DFT results

Formula & Symmetry & Theory & Average distance from the Ge site to its 13 nearest neighbors [Å] \\
\hline
HfCo2GeSi4 & Pm, #6 & PBE & 2.977 \\